DFT results

boron nitride (BN) (space group F-43m), substitutional Cr impurity at the B site (Cr(B)), charge -1, spin 2, about Cs symmetry, nucleus: N with 3 B at 1.49 to 1.51 Å and 1 Cr at 1.86 Å, 1.86 Å from the atom with the most spin, mean of 2 alike | r2SCAN on HSE06 geometries (remark: in a test radical the isotropic part was over 25% off the all-electron value) | ¹⁴N isotropic hyperfine coupling constant -1.26 MHz | axial part b of the ¹⁴N hyperfine interaction (A∥ = a_iso + 2b) 0.70 MHz
gallium(III) nitride (GaN), Ir interstitial (Irᵢ), charge +2, spin 1/2, about Cs symmetry, nucleus: N with 4 Ga at 1.89 to 1.95 Å, 4.05 Å from the atom with the most spin | HSE06 (remark: this charge is never the stable one) | ¹⁴N isotropic hyperfine coupling constant 7.50 MHz | axial part b of the ¹⁴N hyperfine interaction (A∥ = a_iso + 2b) 2.15 MHz | ¹⁴N NQCC 0.59 MHz | η 0.47 | N↑ − N↓ in the atom's Voronoi cell 0.040 electrons | N_s↑ − N_s↓ in the atom's PAW sphere 0.003 electrons
aluminum nitride (AlN), defect pair of a substitutional Ti impurity at the Al site and a substitutional S impurity at the N site (Ti(Al)–S(N)), charge +1, spin 1/2, about Cs symmetry, nucleus: N with 3 Al at 1.86 to 1.88 Å and 1 Ti at 1.99 Å, 1.99 Å from the atom with the most spin, mean of 2 alike | DD-PBE0 on HSE06 geometries | ¹⁴N isotropic hyperfine coupling constant -2.07 MHz | axial part b of the ¹⁴N hyperfine interaction (A∥ = a_iso + 2b) 1.45 MHz | ¹⁴N NQCC -0.71 MHz | N↑ − N↓ in the atom's Voronoi cell 0.027 electrons